Calculated properties

Crystal  Space group  System  Theory  Remark  Result
BaRh2GeAs  I4mm  under biaxial strain of +1.5% in the (001) plane  DFT-r2SCAN  -  lowest ω_opt(Γ) (< 0 if imaginary) 77.50 cm-1
PtAuBi3  P21/m  in the unit cell of NiAuBi3  DFT-PBEsol  -  electronic density of states near the Fermi level (within about 0.2 eV) 0.430 states/eV per atom
InGa5PAs5  Pmm2  -  DFT-PBEsol  without LO-TO splitting  highest optical phonon frequency at Γ 343 cm-1
Cs2ZrBr6  P-3m1  -  r²SCAN+rVV10  -  V/N 34.5 Å^3/atom
CaMg2CdO4  Cmmm  -  DFT-r2SCAN  -  reciprocal of the direction-averaged inverse hole effective mass 0.939 m_0; mixing energy relative to CaMg3O4 and CaCd3O4 in the Cmmm structure 95.42 meV per atom
B20 PtAl  P213  -  PET-OMAD-S (machine-learned potential)  -  V/N 14.4 Å^3/atom
SnTaNbS6  Cm  -  DFT-r2SCAN  -  calculated energy gap 0.31 eV
NiB4  R-3m  +2% equibiaxial strain in (0001), other strain components zero  DFT-HSE06  -  lowest ω_opt(Γ) (< 0 if imaginary) 268.6 cm-1